- Ge in Fd-3m, Ge-site Al at the (111) ESF, 0 charge state, its own carrier present, heavy-doping regime: HSE06 on r²SCAN geometries (VASP) (remark: not checked against measurements; the cell has little or no gap) segregation energy (on the site nearest the fault plane, negative if bound) -0.029 eV